Computed values

Ir$_{3}$Mn [P4/mmm] by DFT-r2SCAN (remark: not the ground state) => average DOS within approximately ±0.4 eV of the Fermi level 0.932 states/eV per atom, maximum zone-centre vibrational frequency of the computational cell 245.2 cm⁻¹, highest spin moment of any atom 3.465 μ_B
ZrAuIn [P-6m2] by DFT-HSE06 (remark: doubtful: the cell's symmetry or starting geometry may have kept it from a lower structure) => average DOS within approximately ±0.4 eV of the Fermi level 0.474 states/eV per atom, maximum zone-centre vibrational frequency of the computational cell 198.6 cm⁻¹